P42/mnm RuO2(101) on Pm-3m YB6(110) by r2SCAN+rVV10 => interfacial work of separation 2.81 J m⁻², shortest nearest-neighbor distance across the interface 1.36 Å, Φ(RuO2) − Φ(YB6) -0.142 eV
RbI(110) [Fm-3m] on Sr3GeO(100) [Pnma] by r2SCAN+rVV10 => interfacial work of separation 0.488 J m⁻², shortest nearest-neighbor distance across the interface 3.56 Å, dipole-induced potential shift at the interface -0.692 eV
Ni(100) [Fm-3m] on HfO2(100) [P42/nmc], fit 3 by r2SCAN+rVV10 (remark: this method failed a lab check: work of separation) => interfacial work of separation 1.71 J m⁻²
SiGe(110) [F-43m]/MgV2O6(001) [C2/m] interface by r2SCAN+rVV10 with HSE06 band edges => valence band offset (SiGe relative to MgV2O6) 3.38 eV, conduction band offset (SiGe relative to MgV2O6) 0.409 eV